At the PET-OMat-S (machine-learned potential) level, CuFeNiCo [Pmn21, #31] (2 + 2 superlattice) shows a G_Hill of 67.78 GPa, a modulus of elasticity (Hill average) of 176.3 GPa, a νH of 0.300, a polycrystalline longitudinal elastic wave velocity vl of 5.217 km/s, a shear sound speed (polycrystalline) of 2.787 km/s and a Debye temperature derived from elastic moduli of 413.3 K.
At the PET-OMat-S (machine-learned potential) level, Cu6PtNi [I4mm, #107] (1 + 1 superlattice) shows a bulk modulus of 164 GPa.
At the r2SCAN meta-GGA level, scheelite hafnium germanate shows an a-axis lattice constant of 4.847 Å, a unit-cell edge length c of 10.48 Å, a volumetric mass density of 8.503 g/cm3, an average distance from each atom to its closest neighbor of 1.833 Å and an average distance from Hf to its 8 nearest neighbors of 2.184 Å. Experimentally, it has a = 4.849 Å (scheelite, X-ray diffraction).
At the PET-OMAD-S (machine-learned potential) level, ordered CdSe0.5S0.5 [P3m1, #156] (2 + 2 superlattice) shows a G_Hill of 15.71 GPa, a modulus of elasticity (Hill average) of 43.03 GPa, a νH of 0.370, a polycrystalline longitudinal elastic wave velocity vl of 3.793 km/s, a shear sound speed (polycrystalline) of 1.725 km/s and a Debye temperature derived from elastic moduli of 194.4 K.